First-principles data

When Ga2InP2As (space group Pmm2) is calculated with DFT-r2SCAN, the electron band mass is 0.09 m0.

We ran DFT-r2SCAN on HfZrO4 (space group Cmmm) (+1.5% shear strain between [100] and [001]) (remark: doubtful) and found that its electron band mass is 0.88 m0.

We ran rVV10 on Cu2TeI6 (space group R-3) (remark: doubtful) and found that its electron band mass is 0.45 m0.

When AgAlGeS4 (space group I-4) (-2% uniaxial strain along [001]) is calculated with vdW-DF-C09 (remark: doubtful), the electron band mass is 1.29 m0.